Compound & Case & Functional & Remark & Result \\
\hline
ZrO$_2$:Sc,Ta (6.25 and 6.25 cat%, respectively) in the monoclinic P21/c phase & no applied stress, one SQS realization with cell contents Zr$_{28}$Sc$_2$Ta$_2$O$_{64}$ & r2SCAN+rVV10 & not checked against measurements & computed bandgap energy (counting any defect levels) 4.0 eV \\
HfO$_2$ (Pca2₁) doped with Si at 6.25% of the cation sublattice & +2% biaxial strain relative to the polar phase's (111) plane, lowest-energy orientation for this phase, one Hf$_{30}$Si$_2$O$_{64}$ SQS cell & HSE06 on r2SCAN+rVV10 geometries & not checked against measurements; the best-oriented polar phase is strongly distorted & computed bandgap energy (counting any defect levels) 6.0 eV \\
polar orthorhombic (Pca21) ZrO2 with Ba on 3.12% of the cation sites and compensating vacancies on 1.56% of the O sites & clamped to the polar phase's (111) plane at 0% biaxial strain, in its own lowest orientation, one quasi-random Zr31BaO63 cell & HSE06 on r2SCAN+rVV10 geometries & not checked against measurements & computed bandgap energy (counting any defect levels) 5.3 eV \\
HfO$_2$ (polar orthorhombic Pca2₁) doped with Al on 12.5% of the cation sublattice and charge-balanced by vacancies on 3.12% of O sites & no applied stress, one SQS realization with cell contents Hf$_{28}$Al$_4$O$_{62}$ & HSE06 on r2SCAN+rVV10 geometries & not checked against measurements; a more distorted form of the stress-free polar phase is lower & computed bandgap energy (counting any defect levels) 5.5 eV \\
anatase TiO2 with 2 Dy for Ti and 1 O vacancy in 16 formula units & lowest arrangement found, stress-free, space group P1 & r2SCAN+rVV10 & not checked against measurements; the anatase cell is probably only metastable; 4f levels left out & computed bandgap energy 2.6 eV \\
MgO:Be (rock salt, 4 Be_Mg in 16 f.u.) & one special quasirandom structure, (111) epitaxial film, biaxial misfit strain -1%, P1 & LDA & not checked against measurements; for one orientation of the dopants & computed bandgap energy 4.9 eV \\
rutile TiO$_2$ supercell (16 formula units) containing 1 oxygen vacancy and 2 Al substituting for Ti & lowest-energy configuration found, (110) film under +2% biaxial strain, space group Cm & DD-PBE0 on r2SCAN+rVV10 geometries & not checked against measurements; the rutile cell can't hold a distortion that may lower it; for one orientation of the dopants & computed bandgap energy 3.3 eV \\
Hf$_{0.5}$Zr$_{0.5}$O$_2$:Gd,Ta (12.5 and 12.5 cat%, respectively) in the monoclinic P21/c phase & no applied stress, one SQS realization with cell contents Hf$_{12}$Zr$_{12}$Gd$_4$Ta$_4$O$_{64}$ & r2SCAN+rVV10 & not checked against measurements; 4f levels left out & computed bandgap energy (counting any defect levels) 3.9 eV \\
polar orthorhombic Hf$_{0.5}$Zr$_{0.5}$O$_2$ (space group Pca2₁) & (011) epitaxial film, -2% biaxial strain, alloy modeled by one Hf$_{16}$Zr$_{16}$O$_{64}$ SQS & HSE06 on r2SCAN+rVV10 geometries & not checked against measurements & computed bandgap energy 5.7 eV \\
(Nd, Ta) co-doped anatase TiO$_2$ (1 Nd_Ti + 1 Ta_Ti in 8 f.u.) & most stable arrangement identified, P1 cell fully relaxed at 0 GPa & DD-PBE0 on r2SCAN+rVV10 geometries & not checked against measurements; 4f levels left out & computed bandgap energy 3.8 eV \\
Pca2_1 ZrO$_2$:(Gd,Ti) with 12.5% Gd and 6.25% Ti on the cation sublattice and 3.12% charge-compensating V_O on the O sublattice & no applied stress, one SQS realization with cell contents Zr$_{26}$Gd$_4$Ti$_2$O$_{62}$ & HSE06 & not checked against measurements; the polar phase is strongly distorted; 4f levels left out & computed bandgap energy (counting any defect levels) 4.7 eV \\
tetragonal (P42/nmc) ZrO2 with In on 12.5% of the cation sites and compensating vacancies on 3.12% of the O sites & stress-free, one quasi-random Zr28In4O62 cell & HSE06 on r2SCAN+rVV10 geometries & not checked against measurements & computed bandgap energy (counting any defect levels) 4.9 eV \\
perovskite SrTiO$_3$ with 1 Sr replaced by Ba in a supercell of 4 formula units & (001)-oriented film under 0% biaxial strain, space group Pm & PBEsol & not checked against measurements; for one orientation of the dopants & computed bandgap energy 2.0 eV \\
Yb-doped zinc-blende AlN (16.7% of cations replaced) & no applied stress, one SQS realization with cell contents Al$_{40}$Yb$_8$N$_{48}$ & r2SCAN & the same calculation in HSE06 missed its lab check; 4f levels left out & computed bandgap energy (counting any defect levels) 3.5 eV \\
perovskite SrHfO$_3$ with 1 Mg substituting for Hf and 1 O vacancy per 8 formula units & most stable arrangement identified, P1 cell fully relaxed at 0 GPa & HSE06 on r2SCAN+rVV10 geometries & not checked against measurements & computed bandgap energy 4.5 eV \\
Hf$_{0.5}$Zr$_{0.5}$O$_2$ (polar orthorhombic Pca2₁) doped with Ga on 6.25% of the cation sublattice and charge-balanced by vacancies on 1.56% of O sites & cell relaxed to zero stress, single Hf$_{15}$Zr$_{15}$Ga$_2$O$_{63}$ SQS, all units switched together via the tetragonal structure & HSE06 on r2SCAN+rVV10 geometries & the tetragonal structure is distorted & computed bandgap energy (at the transition state) 5.2 eV \\